Computed values

| Compound | Space group | System | Functional | Remark | Energy of solution ΔE_sol (ZPE not included) [eV] | Solution energy including r2SCAN zero-point energy [eV] |
|---|---|---|---|---|---|---|
| Ti2N (dititanium nitride) | P4_2/mnm, tetragonal | Cl at a vacancy trap on the Ti sublattice, Cl next to 5 Ti and 4 N, including the vacancy's formation, Cl taken from Cl2 gas, removed Ti referred to the pure element | r2SCAN+rVV10 on rescaled r2SCAN geometries | not checked against measurements | 2.78 | 2.81 |